{"compound": "La4Mn3O12 (lanthanum manganese oxide)", "space_group": "Cmce, no. 64", "method": "r2SCAN", "density [g/cm³]": 6.65, "energy above competing phases [meV/atom]": 76, "cohesive energy [eV/atom]": 6.07}
{"compound": "Mg3Ta3N7 (magnesium tantalum nitride)", "space_group": "R3, no. 146", "system": "(3-2-12)-oriented surface", "method": "r2SCAN", "surface energy [J/m2]": 1.3}
{"compound": "BeGa7Al7PbAs16", "space_group": "C2", "method": "HSE06", "calculated band gap [eV]": 1.3}
{"compound": "LiMnS2 (lithium manganese sulfide)", "space_group": "C2/m, no. 12", "method": "r2SCAN", "volume [Å³/atom]": 16}
{"compound": "bismuthyl nitrate", "space_group": "Ibca, no. 73", "method": "HSE06", "calculated least direct gap [eV]": 4.03, "calculated band gap with spin-orbit coupling [eV]": 3.41}
{"compound": "Tl3InO6 (thallium indium oxide)", "space_group": "R3, no. 146", "method": "QSGW with the vertex", "band gap by QSGW with the vertex [eV]": 1.28, "least direct gap by QSGW with the vertex [eV]": 1.28}
{"compound": "Mg10Cd4SnTe16 (magnesium cadmium tin telluride)", "space_group": "Imm2, no. 44", "method": "r2SCAN+rVV10", "volume [Å³/atom]": 34}
{"compound": "Cu5Sn6Sb2", "space_group": "R-3m", "method": "r2SCAN+rVV10", "density [g/cm³]": 7.82, "cohesive energy [eV/atom]": 3.58, "states at Fermi level [per eV per atom]": 0.379}
{"compound": "Hf9N10 (hafnium nitride)", "space_group": "C2/m, no. 12", "method": "r2SCAN", "shear modulus [GPa]": 173, "Young's modulus [GPa]": 423}
{"compound": "Zn24S23 (zinc sulfide)", "space_group": "Cm, no. 8", "system": "treated as non-magnetic", "method": "r2SCAN", "density [g/cm³]": 4.16, "cohesive energy [eV/atom]": 3.12}
{"compound": "Mo2GaB2 (molybdenum gallium boride)", "space_group": "Pmmn, no. 59", "system": "V_Ga⁰ defect", "method": "r2SCAN", "change of the net moment by a vacancy [μB]": 0.00}
{"compound": "Mo3ReSi8 (molybdenum rhenium silicide)", "space_group": "P4/mmm, no. 123", "method": "r2SCAN", "volume [Å³/atom]": 13}